Calculated properties

Within DLPNO-CCSD(T)/CBS//B3LYP-D4 plus ωB97M-V/SMD solvation, the Si-Cl cleavage reaction between the HF$_{2}$⁻ anion and halogen-etched silicon in aqueous media (cluster model: Si(SiH$_{3}$)$_{3}$-Cl) (1 further explicit water, etchant at 1 mol/L, associative path) (remark: this method missed its lab check; with so few waters the barrier may be far off) is found to have a Δ‡G at 25 °C (greatest increase from the reactants or any preceding local minimum) of 22.7 kJ/mol and a log10 k (Eyring, per bond, k in s⁻¹, 25 °C, 1 M etchant) of 8.8.
Within r²SCAN, an In atom (bonded to 6 O; 2.90 Å from the defect) at interstitial H (charge -1; as a hydroxyl; nearest metals In at 2.4 Å, In at 2.6 Å, In at 2.6 Å, In at 2.9 Å and In at 2.9 Å) in In$_{2}$O$_{3}$ (amorphous) (remark: not checked against measurements; a learned potential made the glass; it may ionize in a larger cell; metals trap two of the electrons, and in HSE06 such forms are almost never as stable as charge +1; includes a lasting rearrangement of the glass; without the cell's charged background, about 0.2 eV higher per unit of positive charge; with the core hole its sign may differ) is found to have an initial-state ΔBE(In 1s) vs. the In mean in the defect-free film of 0.39 eV and an initial-state indium 1s core-electron binding energy minus that of the same atom without the defect of 0.12 eV.